DFT results

At the HSE06 hybrid DFT level, Cr₄AlMnS₈ (space group F4̄3m, No. 216) shows a calculated VBM–CBM gap of 0.0 eV.
At the r2SCAN+rVV10 level, DyH₂I (space group R3̄m, No. 166) shows an electron density-of-states effective mass of 4.3 m₀, a conduction-band effective DOS at 300 K of 2.2e+20 per cm³, an energy separation between the two lowest conduction bands of 0.56 eV, an effective mass (holes) of 0.44 m₀, a hole density-of-states effective mass of 0.64 m₀ and an effective density of states at the valence band edge at 300 K of 1.3e+19 per cm³.
According to HSE06 hybrid DFT, Cd₅GeBr₁₂ (space group C2/m, No. 12) has a calculated SOC-corrected band gap of 3.36 eV.
At the HSE06 hybrid DFT level, BaPdTe (space group I41md) shows a calculated VBM–CBM gap of 1.1 eV.
According to r2SCAN meta-GGA, Pd₈B₂Sb (space group C2/m, No. 12) has a size of the Sb NMR quadrupolar coupling C_Q of 103 MHz and a highest nuclear quadrupole resonance frequency of antimony of 28.6 MHz.
At the r2SCAN+rVV10 level, K2PmErTe4 (space group P2/m) (remark: 4f levels left out) shows an energy above the convex hull of 3 meV per atom, a calculated density of 5.29 g/cm3 and a SOC-corrected formation energy of -1.638 eV atom⁻¹.
According to r2SCAN meta-GGA, Sr2Cu3SnGe4 (space group P-4m2) has a density of states at the Fermi level of 0.35 per eV per atom.
According to r2SCAN meta-GGA, Sc2NiPd (space group P4/mmm) has an interband contribution to ε_2 at 0.5 eV of 28, an interband contribution to ε_2 at 0.75 eV of 21, an interband contribution to ε_2 at 1 eV of 15, an interband contribution to ε_2 at 1.25 eV of 8.6, an interband contribution to ε_2 at 1.5 eV of 5.8 and an interband contribution to ε_2 at 2 eV of 7.1.